r²SCAN+rVV10 gives a regular Si-O bond in the near-interface region of SiO2 on the (001) surface of Si0.75Ge0.25 strained to Si (0.8 Å into the amorphous SiO2 from interface 1, total charge 0, reaction: among the atoms of Si-O + HCl, a step that breaks Cl-H and forms Si-Cl and O-H) (remark: one path at one site in one model; not checked against measurements) an energy change from the isolated neutral site and gaseous HCl to the initial state of 0.27 eV and an energy of the final state with respect to the neutral site plus free HCl of 1.49 eV.
RPBE gives a near-interface Al-O bond (regular, non-defective) in the Al2O3/In0.5Ga0.5As(001) stack with the cation-terminated substrate (1.3 Å into the amorphous Al2O3 from interface 1, the upper cation-terminated (001) face of In0.5Ga0.5As against Al2O3, total charge 0, reaction: among the atoms of Al-O + HCl, a step that breaks In-Cl, O-Al, Al-O and O-H and forms As-In, O-H, Al-O and Al-Cl) (remark: one path at one site in one model; an end point may not be fully relaxed; not checked against measurements) an energy change from the isolated neutral site and gaseous HCl to the initial state of 0.25 eV.